## a-InGaZnO$_{4}$ (cooling rate 270 K/ps), Ga atom (neighbours O at 1.88, 1.95, 1.99 and 1.99 Å; H at 1.68 Å; nearest metal Ga at 2.80 Å; 1.68 Å from the defect) at an O vacancy holding one H (charge -1; as H on metal; the missing O was bonded to 1 In, 1 Ga and 2 Zn; nearest metals Ga at 1.9 Å, In at 2.2 Å, Zn at 2.2 Å, Zn at 2.7 Å and Zn at 3.6 Å)
r2SCAN results
remark: not checked against measurements; a learned potential made the glass; it may ionize in a larger cell; metals trap two of the electrons, and in HSE06 such forms are almost never as stable as charge +1; without the cell's charged background, about 0.2 eV higher per unit of positive charge; with the core hole its sign may differ
initial-state gallium 1s core-electron binding energy minus its mean value in the film without defects: 0.07 eV
initial-state ΔBE(Ga 1s) vs. the same atom without the defect: 0.19 eV